{"compound": "bare W(110)", "system": "one impact of a neutral 50 eV Ar atom, incident at 30° from the normal, on a line that passes 0.55 Å from W at the top and 0.63 Å from W 2.1 Å below the top, slab at 0 K, depths below the host's highest atom, negative above it", "method": "r²SCAN molecular dynamics", "remark": "one trajectory, not a mean", "projectile depth after 24.4 fs [Å]": -1.23, "projectile depth after 30.1 fs [Å]": -1.38, "projectile depth after 41.4 fs [Å]": -2.20, "projectile depth after 52.2 fs [Å]": -3.06, "projectile depth after 57.7 fs [Å]": -3.49, "projectile depth after 68.5 fs [Å]": -4.36}
{"compound": "gaseous Hf(NMe2)2(OiPr)", "system": "name: bis(dimethylamido)(isopropoxo)hafnium", "method": "G0W0@ωB97X-D3(BJ)//ωB97X-D3(BJ)", "remark": "not checked against measurements", "electron binding energy of occupied level 7, numbered downward from the highest with degenerate levels taken together [eV]": 12.8, "electron binding energy of occupied level 8, numbered downward from the highest with degenerate levels taken together [eV]": 13.0, "electron binding energy of occupied level 9, numbered downward from the highest with degenerate levels taken together [eV]": 13.5, "electron binding energy of occupied level 10, numbered downward from the highest with degenerate levels taken together [eV]": 13.7, "electron binding energy of occupied level 11, numbered downward from the highest with degenerate levels taken together [eV]": 14.8, "electron binding energy of occupied level 12, numbered downward from the highest with degenerate levels taken together [eV]": 15.2}
{"compound": "B3-type ZnO:Sn with cation-site occupancies of 4.17% Sn and 4.17% compensating vacancies", "system": "zero stress, one Zn44Sn2O48 special quasirandom structure (SQS)", "method": "HSE06 on r²SCAN+rVV10 geometries", "remark": "not checked against measurements", "ΔE relative to wurtzite [meV per formula unit]": 30.0}
{"compound": "amorphous ternary oxide containing indium and gallium in a mole ratio of 1 to 1", "system": "O atom (neighbours Ga at 1.83 Å (which has 4 O), Ga at 1.90 Å (4 O), In at 2.13 Å (6 O)), pristine, quenched model 6, 1 eV broadening, energies calibrated against the measured ZnO peak", "method": "r²SCAN with a full core hole", "remark": "such values missed their lab check; a learned potential made the glass", "O K-edge XANES onset energy at σ = 0.25 Mb [eV]": 532.17, "O K-edge XAS centroid (528–548 eV) [eV]": 538.71, "position of the 1st of 3 absorption peaks at the O K edge [eV]": 536.2, "O K-edge NEXAFS peak energy (2nd peak out of 3) [eV]": 538.6, "hν at O K-edge XAS peak 3 of 3 [eV]": 543.5}
{"compound": "N diffusion along the Σ7 (321)[-111] symmetric tilt grain boundary in bcc Ta", "method": "DFT (r2SCAN)", "remark": "this method missed its lab check", "interstitial N E_m ∥ [-111] [eV]": 1.36, "interstitial N E_m ∥ [1-45] [eV]": 2.14}
{"compound": "CH3CH(CH3)OH* → CH3CH(CH2)OH* + H* on acac-precovered Ru(0001) (2.5 acac/nm²)", "system": "1.59 nm² cell, acac: acetylacetonate", "method": "rev-vdW-DF2", "remark": "this method missed its lab check on clean surfaces' barriers", "reaction barrier measured from the adsorbed reactant [eV]": 0.94}
{"compound": "baddeleyite-type HfO2", "system": "Ta-N pair (Ta_Hf–N_O), global-minimum configuration found for each charge state", "method": "DD-r²SCAN", "remark": "not checked against measurements", "relaxation volume ΔV_rel of the 0 charge state [Å³]": -2.0, "dE_f/dε for biaxial strain in the (001) plane, tension positive, q = 0 [meV/%]": 64, "strain coefficient of the formation energy for uniaxial stress along [100], tension positive, charge state q = 0 [meV/%]": 12}
{"compound": "amorphous oxide with a metal composition of In:Ga:Zn = 1:3:2", "system": "Ga atom (bonded to 5 O; 2.91 Å from the defect) at interstitial H (charge -1; as a hydroxyl; nearest metals Zn at 2.7 Å, Ga at 2.7 Å, Ga at 2.9 Å, In at 2.9 Å and Ga at 3.2 Å)", "method": "HSE06 on r²SCAN geometries", "remark": "such values missed their lab check; a learned potential made the glass; metals trap two of the electrons, and in HSE06 such forms are almost never as stable as charge +1", "⁷¹Ga quadrupolar coupling constant C_Q [MHz]": 9.4}
{"compound": "fivefold site of ScF3(100)", "system": "ligand transfer F* + SiCl(CH3)3 → Cl* + SiF(CH3)3, which hands Cl to a top Sc atom (originally bonded to 5 F), surface area of 1.62 nm² per cell", "method": "RPBE//r²SCAN+rVV10", "remark": "not checked against measurements", "binding energy of the reactant on the surface before reaction (negative if bound) [eV]": -0.03, "reaction energy ΔE = E(separated products) − E(separated reactants) [eV]": -0.02, "reaction energy with products still adsorbed, relative to the separated reactants [eV]": 0.02, "E_des(product) [eV]": -0.04}
{"compound": "amorphous ternary oxide containing gallium and zinc in a mole ratio of 5 to 1", "system": "Ga atom (bonded to 4 O; 2.48 Å from the defect) at interstitial H (charge +1; as a hydroxyl; nearest metals Ga at 2.4 Å, Ga at 2.5 Å, Ga at 2.7 Å, Ga at 3.1 Å and Ga at 3.4 Å)", "method": "DFT (r2SCAN)", "remark": "such values missed their lab check; a learned potential made the glass; includes a lasting rearrangement of the glass", "⁷¹Ga quadrupolar coupling constant C_Q [MHz]": 12.4, "quadrupolar asymmetry parameter η_Q": 0.65}
{"compound": "3C-SiC", "space_group": "F-43m", "system": "Ca on C's site, charge +2, Ca relaxed off the site", "method": "PBEsol (partly with r²SCAN force constants) + T-matrix", "remark": "not checked against measurements; the defect's scattering is probably a little low; a charged defect's resonance can depend on the cell's size; from a small supercell, whose images affect the defect strongly", "minimum resonant phonon-scattering frequency, sharp or broad, from the phase shifts δ(ω) [THz]": 3.5}
{"compound": "NiCl2 adsorbed on Ni-terminated δ-Ni2Si(100) (axes b < a < c) precovered with 5.7 Cl per nm²", "system": "1.05 nm² cell", "method": "rev-vdW-DF2", "remark": "an adsorbed state may be short-lived; it may split as it lands", "total net Bader charge summed over the adsorbate atoms [e]": -0.74, "change in surface work function after adsorption [eV]": 0.04, "ω_max of the adsorbate (harmonic) [cm-1]": 256}
{"compound": "Co monomer on Cu(100) with a quarter of the first-layer atoms replaced by W", "method": "DFT (PBEsol)", "remark": "a lower site may have been missed; the adatom is metastable, as it's lower once it enters or rearranges the surface; the adatom is partly embedded, or the surface buckles under it; probably depends on the cell's size; the added element's arrangement is assumed", "energy change when the adatom swaps with a surface atom [eV]": 0.518}
{"compound": "densified vitreous SiO2", "system": "reaction Si-O + H2 → Si-H + H-O of one molecule with one Si-O bond, one bond chosen as representative, 1.63 Å long, coordination 4 O at the attacked Si and 2 Si at the leaving O, angle at that O 131°", "method": "r²SCAN+rVV10", "remark": "not checked against measurements; the glass is a bond-switching model", "relative energy ΔE of the reactant complex (free gas + empty glass = 0) [eV]": -0.03}
{"compound": "wurtzite GaN", "system": "vacancy-P pair (Va_Ga–P_N), charge -3, atom: P with 3 Ga at 2.23 to 2.24 Å, part of the defect", "method": "PBEsol ΔSCF on r²SCAN geometries", "remark": "such values missed their lab check, which had only other elements", "P 2p XPS chemical shift vs. P on the Ga site (q = +2) [eV]": -7.30}
{"compound": "amorphous ternary oxide containing indium and gallium in a mole ratio of 2 to 1", "system": "O atom (bonded to 3 In and 1 Ga; to 2 In and 1 Ga without the defect; 2.34 Å from the defect) at an O vacancy with one H 4.3 Å away (charge -1; as H on metal; the missing O was bonded to 2 In and 1 Ga; the metals nearest to the vacant site are In at 1.8 Å, In at 2.0 Å, In at 2.2 Å, In at 2.3 Å and In at 3.8 Å)", "method": "DFT (r2SCAN)", "remark": "such values missed their lab check; a learned potential made the glass; it may ionize in a larger cell; metals trap two of the electrons, and in HSE06 such forms are almost never as stable as charge +1; the sign means little, as η is near 1", "NQCC C_Q for ¹⁷O [MHz]": -2.82, "quadrupolar asymmetry parameter η_Q": 0.91}